r²SCAN gives Y₄Al₄O₁₁ (Pm) (remark: signs depend on the cell's orientation) a piezoelectric strain tensor component d31 of -0.5 pC/N, a piezoelectric strain tensor component d32 of -0.1 pC/N, a piezoelectric strain tensor component d33 of 0.5 pC/N and a piezoelectric strain tensor component d35 of -0.5 pC/N.